Calculated properties

We ran PBEsol on HSE06 geometries on the point defect Ni_Hf in zircon-type HfSiO4 (charge -2, spin 1, about C2v symmetry, nucleus: Ni with 6 O at 2.07 to 2.20 Å, part of the defect and with the most spin) (remark: transition-metal guests' couplings missed their lab check; much of the isotropic part may be the PAW potential's error; the orbital term is left out, and may be large) and found that its A_iso(⁶¹Ni) is 57.0 MHz.